Calculated properties

- a-InGaZnO4 at a low density of 4.75 g/cm³, Ga atom (bonded to 4 O; 3.56 Å from the defect) at interstitial H (charge -1; as a hydroxyl; nearest metals Zn at 2.5 Å, Zn at 2.5 Å, Zn at 3.2 Å, Ga at 3.6 Å and In at 3.6 Å): r2SCAN meta-GGA (remark: such values missed their lab check; a learned potential made the glass; metals trap two of the electrons, and in HSE06 such forms are almost never as stable as charge +1; the sign means little, as η is near 1) ⁷¹Ga quadrupolar coupling constant C_Q -13.6 MHz, quadrupolar asymmetry parameter ηQ 0.98
- a free-standing (201) film of 3 cation layers cut from antipolar orthorhombic (Pbca) Hf0.5Zr0.5O2, indexed on a 10.0 × 5.2 × 5.1 Å cell, Hf and Zr in alternate planes, bare: r2SCAN+rVV10 (remark: not checked against measurements; the film left that phase as it relaxed, and what it became depends on the search; the k-mesh can miss a band edge) ionisation energy I measured to the upper of the slab's two vacuum levels 6.89 eV, ionization energy of the surface with the lower vacuum level 6.85 eV, electron affinity of the surface with the higher vacuum level 2.63 eV, electron affinity χ at the face with the lower vacuum level 2.59 eV, calculated band-gap energy (counting any surface states) 4.26 eV
- single S atom adsorbed on an a-Al2O3 slab bearing 7.2 OH per square nanometre, areal density of adsorbates: 0.90 nm⁻²: r2SCAN+rVV10 (remark: one small patch, and a learned potential made the glass; the surface is metastable, as it has a lower form; at best metastable, as a reacted form is lower in r2SCAN+rVV10) deformation energy of the substrate 0.60 eV, interaction energy of the deformed adsorbate and surface -2.15 eV, nonlocal dispersion contribution to the adsorption energy -0.15 eV, ΔZPE_ads 0.04 eV, harmonic wavenumber of the highest-frequency adsorbate mode 624 1/cm
- amorphous SiO2 surface with 4.1 OH groups per nm², band of the rock of CH3 bonded to C (mixed with the skeletal bend at N bonded to two C and Hf; skeletal bend at Hf bonded to three N and O; the 3rd highest in wavenumber of 3 such; one mode per cell) at the reacting site before the step O-H* + O-Hf(NEtMe)3* → (O)2Hf(NEtMe)2* + HNEtMe (earlier: Hf(NEtMe)4 binds at O-H and loses NEtMe as HNEtMe), in-plane cell area of 1.5 nm²: DFT (PBEsol) (remark: not checked against measurements; one small patch, and a learned potential made the glass; rough, from few k-points) IR intensity per cell summed over both in-plane directions 20 km/mol
- SrTiO3 glass, reaction Ti-O + H2O → Ti-OH + H-O of one molecule with one Ti-O bond, one site chosen for a low-lying TS, bond length 1.76 Å, attacked Ti neighbors: 5 O, leaving O neighbors: 1 Ti + 2 Sr, angles to the bond: 96°, 141°: r2SCAN+rVV10 (remark: this method missed its lab check on reaction energies; a learned potential made the glass; other bonds change too; the search is unsure in glasses with a metal; the attacked bond doesn't fully break) product-state energy with the free molecule plus empty glass as the zero of energy (negative = more stable) -1.05 eV
- antipolar orthorhombic (Pbca) ZrO2 with Er on 6.25% of the cation sites and compensating vacancies on 1.56% of the O sites, stress-free, one quasi-random Zr30Er2O63 cell: DFT (PBEsol) (remark: not checked against measurements) smallest pseudocubic lattice constant 5.037 Å, intermediate pseudocubic lattice parameter 5.099 Å, length of the longest pseudocubic cell edge 5.258 Å
- dissociative electron capture by gaseous RuI(CO)2 to give Ru(CO)2⁻ and atomic iodine: PBE0-D3(BJ)//ωB97X-D3(BJ) (remark: not checked against measurements) Eth (thermochemical, 0 K) 1.56 eV
- gas-phase dissociative electron attachment e⁻ + Si(nBu)Cl3 → Si(nBu)Cl2⁻ + Cl: ωB97M-V//ωB97X-D3(BJ) (remark: not checked against measurements) Eth (thermochemical, 0 K) 2.56 eV
- gaseous RuMeF2, name: difluoro(methyl)ruthenium: ωB97X-D3(BJ) R_Ru–C 2.022 Å, Ru–F distance (center to ligand) 1.863 Å, smallest C–Ru–F bond angle 95 deg, widest C–Ru–F angle 97 deg, θ(F–Ru–F) 168 deg
- gas-phase reaction Hf(CH3O)(MeCp)2(CH3) → Hf(HCHO)(MeCp)2 + CH4: optB88-vdW//PBE0-D3(BJ) (remark: the same calculation in ωB97M-V missed its lab check on main-group barriers) enthalpy of activation at 298 K for a single step 142.5 kJ mol⁻¹
- zinc blende boron monophosphide (#216), B-site Sb (SbB), q = +1, 1 unpaired spin: r2SCAN meta-GGA off-center displacement of Sb 0.03 Å
- isolated neutral Ni–Ga diatomic system, lowest-energy state found, ratio of the interatomic potential to the unscreened nuclear repulsion: scalar-relativistic r2SCAN (remark: not checked against measurements) screening function at an interatomic distance of 0.25 Å 0.181, screening function at an interatomic distance of 0.3 Å 0.141, screening function at an interatomic distance of 0.35 Å 0.112, screening function at an interatomic distance of 0.4 Å 0.0862, screening function at an interatomic distance of 0.45 Å 0.0669, screening function at an interatomic distance of 0.5 Å 0.0530
- a-InGaO (In:Ga = 3:1), O atom (bonded to 2 In and 1 Ga; 2.70 Å from the defect) at an O vacancy (charge +2; the missing O was bonded to 2 In and 1 Ga; nearest metals In at 2.4 Å, In at 2.5 Å, Ga at 3.0 Å, In at 3.2 Å and Ga at 3.4 Å): LAK on r2SCAN geometries (remark: such values missed their lab check; a learned potential made the glass) electric quadrupole coupling constant C_Q of the O-17 nucleus 5.32 MHz
- dissociative (e,2e) reaction of gas-phase RuI2(CO)2 leading to neutral RuI(CO)2 and the I⁺ ion: PBE0-D3(BJ)//ωB97X-D3(BJ) (remark: not checked against measurements; includes a large, rough spin-orbit shift) Eth (thermochemical, 0 K) 12.49 eV
- SiH3⁺ formation by elimination of neutral Mg(SiH3) from gas-phase Mg(SiH3)2⁺: ωB97M-V//ωB97X-D3(BJ) (remark: not checked against measurements) reaction energy for dissociation at 0 K 2.57 eV
- amorphous phase of In-Ga-Zn-O with 1:3:2 cation stoichiometry, O atom (neighbours Ga at 1.90 Å (which has 3 O), Ga at 1.91 Å (4 O), Ga at 1.97 Å (4 O); 2.18 Å from the defect) at an O vacancy (charge +1; the missing O was bonded to 3 Ga; nearest metals Ga at 1.9 Å, Ga at 1.9 Å, Ga at 2.1 Å, Ga at 3.5 Å and Ga at 3.6 Å): r2SCAN meta-GGA (remark: not checked against measurements; a learned potential made the glass; this form is never the stable one in HSE06) isotropic component of the ¹⁷O hyperfine tensor -88.0 MHz, smallest-magnitude principal value of the ¹⁷O hyperfine tensor -78.0 MHz, principal ¹⁷O hyperfine coupling constant of intermediate magnitude -79.0 MHz, ¹⁷O hyperfine tensor eigenvalue of greatest magnitude -106 MHz
- one N atom replacing one O atom in amorphous In-Zn oxide (In:Zn atomic ratio 5:1), O site with Zn–O = 1.93 Å and In–O = 2.10, 2.14 Å before defect formation: HSE06 hybrid DFT (remark: a learned potential made the glass; not checked against measurements, and a related check on crystals missed; a single hole may be bound too weakly; one site in one model) transition level ε(+1/0) measured down from the CBM -0.28 eV, transition level ε(0/-1) measured down from the CBM -0.05 eV, transition level ε(+1/0) measured from the VBM 2.19 eV, transition level ε(0/-1) measured from the VBM 1.96 eV
- wurtzite Al0.75Sc0.25N with Hf on 18.8% of the cation sites and compensating vacancies on 6.25% of the cation sites, stress-free, one quasi-random Al24Sc12Hf9N48 cell, single domain: r2SCAN+rVV10 (remark: this method missed its lab check) piezo coefficient d33 62.4 pm/V, piezo coefficient d31 -20.6 pm/V, piezo coefficient d15 -0.2 pm/V, d33,f piezo coefficient of a clamped thin film (c-axis direction) 27.21 pm/V
- amorphous HfO2 film between (111)-oriented platinum electrodes, O atom (bonded to 3 Hf at 2.04 to 2.16 Å; 4.8 Å into the amorphous HfO2 from the electrode's outer plane) in a stack: PBEsol ΔSCF on r2SCAN geometries (remark: atoms' shifts narrowly missed their lab check; one small model of the interface; the stack has a lower, rebuilt form; the shift's zero is unsure by a few tenths of an eV) O 1s core-level shift with respect to the mean binding energy in a-HfO2 3–5.5 Å from the metal 0.24 eV, O 1s ΔBE (initial state only, vs. the a-HfO2 average taken 3–5.5 Å from the metal) 0.22 eV, final-state screening component of the O 1s XPS shift relative to the mean line 3–5.5 Å into the amorphous HfO2 from the metal 0.02 eV
- gaseous CuMe, name: methylcopper: CCSD(T)//ωB97X-D3(BJ) (remark: not checked against measurements) ionisation energy (vertical) 8.82 eV, adiabatic ionization potential 8.65 eV, vertical EA 0.36 eV, EA_adiab 0.39 eV, anion vertical detachment energy 0.43 eV
- gas-phase reaction CI3 → CI2 + I: a collision-limit estimate on ωB97M-V//PBE0-D3(BJ) (remark: not checked against measurements) upper limit of log10 k∞ (k∞ in s⁻¹) at 200 °C -3.8, upper limit of log10 k∞ (k∞ in s⁻¹) at 300 °C -0.3, upper limit of log10 k∞ (k∞ in s⁻¹) at 400 °C 2.2
- amorphous phase of In-Ga-Zn-O with 2:1:1 cation stoichiometry, Ga atom (with a share of the trapped electrons; neighbours O at 1.84, 1.96 and 2.04 Å; nearest metal In at 2.66 Å; 1.62 Å from the defect) at an O vacancy holding one H (charge -1; as H on metal; the missing O was bonded to 3 In and 1 Zn; nearest metals Ga at 1.6 Å, In at 1.7 Å, In at 2.4 Å, Zn at 3.0 Å and In at 3.6 Å): HSE06 ΔSCF on r2SCAN geometries (remark: not checked against measurements; a learned potential made the glass; metals trap two of the electrons, and in HSE06 such forms are almost never as stable as charge +1; without the cell's charged background, about 0.2 eV higher per unit of positive charge) Ga 2p chemical shift in binding energy, referenced to the average of all Ga sites in the defect-free film -0.33 eV
- Si4O5N2 layer on the (001) surface of silicon, O atom (bonded to 2 Si at 1.63 to 1.64 Å with an angle of 139°; 2.6 Å from the defect's centre; 1.4 Å into the amorphous Si4O5N2 from the interface) at an O vacancy (charge 0; 1.3 Å into the amorphous Si4O5N2 from the interface) in a stack: PBEsol ΔSCF on HSE06 geometries (remark: atoms' shifts narrowly missed their lab check; one small model of the interface) O 1s BE shift (reference: mean peak position inside the amorphous Si4O5N2, defect absent) -0.98 eV, initial-state component of the O 1s binding-energy shift, referenced to the average peak position inside the pristine a-Si4O5N2 -0.41 eV, O 1s final-state shift, referenced to the mean peak position in the interior of the pristine amorphous Si4O5N2 -0.57 eV
- an N dangling bond (backed by two Si) near the interface of Si3N4 on the polar faces of GaN, 3.3 Å into the amorphous Si3N4 from interface 2, the N face, (000-1), of GaN against Si3N4, total charge 0, reaction: N-H → bare N + H on a nearby anion: r2SCAN meta-GGA (remark: one path at one site in one model; not checked against measurements) reverse activation energy 0.44 eV